DFT results

Ca2TaPt3Si4 (P-4m2) | r2SCAN | spectral width of the hyperbolic regime 0.00 eV | ⟨ε2^inter⟩ (800–2500 nm) 29
CuInO5P (Pnma) | HSE06 | computed band gap 4.11 eV